Computed values

r²SCAN gives CaCu2Sn2 (space group C2/m) (-1.5% uniaxial strain along [001], other dimensions held) an average nearest-neighbor distance ⟨dNN⟩ of 2.654 angstrom, a minimum first-shell distance around Ca of 3.085 angstrom and a longest Ca–neighbour distance in the first coordination sphere of 3.831 angstrom.
r²SCAN gives anatase TiO2 (space group I41/amd) (+1.5% shear strain between [001] and [100]) an average nearest-neighbor distance ⟨dNN⟩ of 1.932 angstrom, a minimum first-shell distance around Ti of 1.931 angstrom and a longest Ti–neighbour distance in the first coordination sphere of 1.987 angstrom.
r²SCAN gives CoMo4Nb (space group Cmmm) (on the lattice of NbWMo4) an average nearest-neighbor distance ⟨dNN⟩ of 2.726 angstrom and a mean distance between the cobalt site and the 8 closest atoms of 2.770 angstrom.
r²SCAN predicts that CrFeCoPb (space group F-43m) (on the lattice of CrFeCoGe) has an average nearest-neighbor distance ⟨dNN⟩ of 2.457 angstrom and a mean distance between the lead site and the 8 closest atoms of 2.457 angstrom.
r²SCAN predicts that AlAs8Ga5In2 (space group P3m1) (on the lattice of In2Ga5AlP8) has an average nearest-neighbor distance ⟨dNN⟩ of 2.397 angstrom and a mean distance between the arsenic site and the 4 closest atoms of 2.415 angstrom.
r²SCAN predicts that BiCuIn2Sn (space group P3m1) (on the lattice of AuIn2SnBi) has an average nearest-neighbor distance ⟨dNN⟩ of 2.807 angstrom and a mean distance between the copper site and the 7 closest atoms of 2.809 angstrom.
r²SCAN predicts that Al4AsInSb4 (space group R3m) (on the lattice of GaAl4AsSb4) has an average nearest-neighbor distance ⟨dNN⟩ of 2.595 angstrom and a mean distance between the indium site and the 4 closest atoms of 2.672 angstrom.
r²SCAN gives O3PbSn (space group R-3) an average nearest-neighbor distance ⟨dNN⟩ of 2.112 angstrom, a cell parameter a of 5.448 angstrom and a mean distance between the lead site and the 6 closest atoms of 2.959 angstrom.